Simulation summary

Crystal	Symmetry	System	Method	Remark	B_0 [GPa]
NbBaB4	P6/mmm, no. 191	-	DFT (r2SCAN)	-	167
PtPdCo6Ti8	P2/m, no. 10	-	DFT-PBEsol	doubtful	173
CrZrAs	Pnma, no. 62	-	DFT-PBEsol	-	152
FeMnNbZr	F-43m, no. 216	-	SG4	-	202
NiPt4RuGe4	Amm2, no. 38	-	DFT-PBEsol	-	188
Ag2SnGeTe4	Fmm2	-	PET-OMat-S (machine-learned potential)	-	27
BiAgSr2	Fm-3m, no. 225	-	N12	-	32
Fe3Re5	Cmmm, no. 65	-	DFT-PBEsol	-	361
Cd3BN3	P4/mmm, no. 123	-	WC	-	121
MnCr2TiSe6	R3	-	PET-OMat-S (machine-learned potential)	-	61
GaAgLa2	Fm-3m, no. 225	lattice parameters set to La2AgSi values	DFT-PBEsol	-	64
Pd2Co3Si5	P4/mmm, no. 123	-	DFT (r2SCAN)	doubtful: the cells may be in different spin or electronic states, so their differences needn't come from the stated change	203
NiFeCu2Co6	Amm2, no. 38	-	EAM (force field)	-	157
LiGeBiS3	P3m1	-	hybrid DFT (HSE06)	-	45
SrHOBr	C2/m, no. 12	-	DFT (r2SCAN)	-	29
α-Cs2CdI4	P21/m	-	PET-MAD-S 1.6+D3(BJ) (machine-learned potential)	-	9